DFT results

[r²SCAN+D3(BJ)] monoclinic Ga4Te5Se in No. 8 (remark: doubtful: the cell and its end members may not have kept one structure): mixing enthalpy with respect to C2/m Ga2Se3 and C2/m Ga2Te3 = 17.09 meV/atom